{"formula": "Cs2Sr2AsBi", "sg": "P4mm, tetragonal", "case": "neutral As interstitial (As(i)), 24-atom simulation cell, with respect to the elemental phases", "xc": "GGA-PBEsol", "defect formation energy [eV]": 0.4}
{"formula": "Hf2CrSi2", "sg": "P4/mbm, tetragonal", "case": "neutral O interstitial (O(i)), 30-atom simulation cell, with respect to the elemental phases", "xc": "GGA-PBEsol", "defect formation energy [eV]": -3.6}
{"formula": "Mg5In", "sg": "Cmmm", "case": "neutral In-on-Mg antisite (site 3 of 3), 36-atom cell, In-rich", "xc": "HSE", "remark": "doubtful: it includes the strain energy of another functional's geometry", "defect formation energy [eV]": -0.3}
{"formula": "Y2Sc4InN7", "sg": "Imm2, orthorhombic", "case": "neutral vacant Sc site (VSc) (site 2 of 4), 28-atom simulation cell, with respect to the elemental phases", "xc": "r²SCAN", "defect formation energy [eV]": 10.0}
{"formula": "BaPd4B", "sg": "Pnma", "case": "neutral B vacancy, 24-atom cell, from the pure elements", "xc": "AM05", "remark": "doubtful: it includes the strain energy of another functional's geometry", "defect formation energy [eV]": 1.8}
{"formula": "Sr3Nb2O7", "sg": "I4/mmm", "case": "neutral Nb vacancy, 24-atom cell, from the pure elements", "xc": "BEEF-vdW", "remark": "doubtful: it includes the strain energy of another functional's geometry", "defect formation energy [eV]": 4.9}
{"formula": "MnCu2TeO6", "sg": "R3, rhombohedral", "case": "neutral Mn on the Cu site (MnCu) (6-fold site), 40-atom simulation cell, with respect to the elemental phases", "xc": "r²SCAN", "remark": "doubtful: it includes the strain energy of another functional's geometry", "defect formation energy [eV]": -4.4}
{"formula": "SnGeSTe", "sg": "Pm", "case": "neutral Ge vacancy, 32-atom cell, from the pure elements", "xc": "GGA-PBEsol", "defect formation energy [eV]": -0.5}